DFT results

compound & symmetry & case & measured & functional & remark & defect formation energy [eV] \\
\hline
Al$_6$N$_5$P & P3m1, No. 156 & neutral $\mathrm{V_{N}}$ (site 5 of 5), supercell size: 36 atoms, reference: pure elements & - & DFT-r2SCAN & doubtful: it includes the strain energy of another functional's geometry & 6.52 \\
Cs$_2$NiO$_2$ & I4/mmm, No. 139 & neutral $\mathrm{V_{Cs}}$, supercell size: 25 atoms, reference: pure elements & - & DFT-PBEsol & - & 3.06 \\
ScAl3O6 & Cm & neutral O vacancy (next to 1 Al and 2 Sc), 30-atom cell, from the pure elements & - & WC & doubtful: it includes the strain energy of another functional's geometry & 6.56 \\
ordered Ge$_{0.625}$Si$_{0.375}$ & P3m1, No. 156 & neutral $\mathrm{V_{Ge}}$ (site 2 of 5), 32-atom simulation cell, Si-rich chemical potentials & - & DFT-PBE & - & 2.98 \\
γ-LiAlO$_2$ & - & neutral $\mathrm{Al_{Li}}$, supercell size: 32 atoms, reference: pure elements & - & DFT-PBEsol & - & 3.81 \\
ordered Ta$_{0.5}$Nb$_{0.5}$P & Cm, No. 8 & neutral $\mathrm{V_{P}}$ (site 6 of 6), supercell size: 36 atoms, reference: pure elements & - & MACE-MPA-0 (machine-learned potential) & - & 3.37 \\
ordered Ba$_{0.25}$Sr$_{0.75}$ & Fm$\bar{3}$m, No. 225 & neutral $\mathrm{Ba_{i}}$, 32-atom simulation cell, Ba-rich chemical potentials & - & MACE-MPA-0 (machine-learned potential) & - & 1.72 \\
LaYNb$_2$O$_8$ & C2, No. 5 & neutral $\mathrm{Y_{Nb}}$ (site 1 of 2), supercell size: 24 atoms, reference: pure elements & - & DFT-PBE & doubtful: it includes the strain energy of another functional's geometry & 3.49 \\
ZrSnTe & P4/nmm, No. 129 & neutral $\mathrm{V_{Sn}}$, supercell size: 24 atoms, reference: pure elements & - & revPBE & doubtful: it includes the strain energy of another functional's geometry & 0.08 \\
TaMoS4 & P-6m2 & neutral Ta-on-Mo antisite, 24-atom cell, from the pure elements & - & DFT-r2SCAN & doubtful: it includes the strain energy of another functional's geometry & -0.62 \\
InAl$_3$NAs$_3$ & Cm, No. 8 & neutral $\mathrm{V_{As}}$ (site 1 of 2), supercell size: 32 atoms, reference: pure elements & - & DFT-PBEsol & - & 2.22 \\
TaWSe4 & P-6m2 & neutral Se vacancy (next to 3 W), 24-atom cell, from the pure elements & - & PET-OMAD-S (machine-learned potential) & doubtful: it includes the strain energy of another functional's geometry & 3.62 \\
AlB2-type HfB$_2$ & - & neutral $\mathrm{V_{B}}$, 24-atom simulation cell, B-rich chemical potentials & - & DFT-r2SCAN & - & 3.76 \\
Mg3SSeTe & P3m1 & neutral magnesium monovacancy (VMg) (next to 1 Se and 3 Te), relative to the pure elements, supercell of 54 atoms & - & PET-OMat-S+D3(BJ) (machine-learned potential) & - & 2.88 \\
ZnCdSe2 & R3m & neutral Zn vacancy, 28-atom cell, from the pure elements & - & vdW-DF-C09 & doubtful: it includes the strain energy of another functional's geometry & 2.97 \\
matlockite-type BaFBr & P4/nmm, No. 129 & neutral $\mathrm{Br_{i}}$, supercell size: 24 atoms, reference: pure elements & - & DFT (LDA) & doubtful: it includes the strain energy of another functional's geometry & 1.72 \\
Au & - & neutral $\mathrm{V_{Au}}$, supercell size: 27 atoms, reference: pure elements & Au (fcc, Fm-3m): vacancy formation energy 0.97 eV (monovacancy, positron annihilation) & DFT-r2SCAN & doubtful: it includes the strain energy of another functional's geometry & 0.02 \\
ordered AlAs$_{0.5}$Sb$_{0.5}$ & P3m1, No. 156 & neutral $\mathrm{V_{As}}$ (site 2 of 3), supercell size: 48 atoms, reference: pure elements & - & MACE-MPA-0 (machine-learned potential) & - & 3.09 \\
MoReSn$_2$S$_8$ & P3m1, No. 156 & neutral $\mathrm{V_{Sn}}$ (site 1 of 2), supercell size: 36 atoms, reference: pure elements & - & PBE+D3(BJ) & - & 3.46 \\
Al2NP & R-3m & neutral P-on-Al antisite, 28-atom cell, from the pure elements & - & DFT-PBEsol & - & 0.35 \\
GaAl$_5$Sb$_6$ & P3m1, No. 156 & neutral $\mathrm{Li_{i}}$, supercell size: 36 atoms, reference: pure elements & - & PET-OMat-S (machine-learned potential) & - & -0.21 \\
WN & P6$_3$/mmc, No. 194 & neutral $\mathrm{H_{i}}$, 36-atom simulation cell, N-rich chemical potentials & - & PET-MAD-S 1.6 (machine-learned potential) & - & 1.94 \\
BeSO$_4$ & I$\bar{4}$, No. 82 & neutral $\mathrm{Be_{i}}$, supercell size: 30 atoms, reference: pure elements & - & SevenNet-l3i5 (machine-learned potential) & - & -0.48 \\
Bi$_5$SbTe$_6$ & P3m1, No. 156 & neutral $\mathrm{V_{Bi}}$ (site 2 of 5), supercell size: 36 atoms, reference: pure elements & - & optB88-vdW & doubtful: it includes the strain energy of another functional's geometry & 1.55 \\